Computed values

Crystal; Functional; Remark; Formation energy when neutral (from Cl2 gas and α-S) [eV]
substitutional Cl at the S site in a freestanding 2H-MoS2 monolayer under a tensile biaxial strain of 2%; r²SCAN+rVV10; not checked against measurements; 0.87